Q: What does rev-vdW-DF2 give for Sc$_{4}$InN$_{5}$ (scandium indium nitride) (Immm, No. 71)?
A: The m$_{h}$* (harmonic average over directions) is 0.461 m_0.

Q: What does PBE+D4 give for As$_{4}$S$_{3}$Se$_{3}$ (Cm, No. 8) (remark: doubtful)?
A: The m$_{h}$* (harmonic average over directions) is 0.671 m_0.

Q: What does DFT (LDA) give for BeCd4Se2Te3 (Cm)?
A: The m$_{h}$* (harmonic average over directions) is 0.161 m_0.

Q: What does PBE+D3(BJ) give for KRb3Na4Te4 (P-43m) (remark: doubtful)?
A: The m$_{h}$* (harmonic average over directions) is 7.850 m_0.

Task: estimate the DFT (LDA) result for La$_{2}$ScAlO$_{6}$ (lanthanum scandium aluminum oxide) (R$\bar{3}$, No. 148) (remark: doubtful).
Answer: m$_{h}$* (harmonic average over directions) 0.992 m_0

Task: estimate the rev-vdW-DF2 result for a 2D slab of SnSb$_{2}$Te$_{4}$ (R$\bar{3}$m, No. 166) (number of layers: 1).
Answer: m$_{h}$* (harmonic average over directions) 0.172 m_0

Q: What does DFT-PBEsol give for GeSnSi$_{4}$N$_{8}$ (Pm, No. 6)?
A: The m$_{h}$* (harmonic average over directions) is 1.418 m_0 and the energy relative to the composition-weighted average of GeSi$_{5}$N$_{8}$ and GeSn$_{5}$N$_{8}$ in their Pm forms is 92.03 meV/atom.

Q: What does rSCAN give for Mg$_{3}$In$_{2}$SiO$_{8}$ (Cm, No. 8) (remark: doubtful)?
A: The m$_{h}$* (harmonic average over directions) is 6.347 m_0.